DFT results

Crystal; Space group; Case; Functional; Calculated gap between the highest occupied and lowest unoccupied levels [eV]
ScAl2CNO; R-3m; oxygen-site chlorine, sublattice concentration 1/8; DFT-r2SCAN; 0.000
ZrTe5; Cmcm; zirconium-site palladium, doped with 25% palladium; DFT-HSE06; 0.000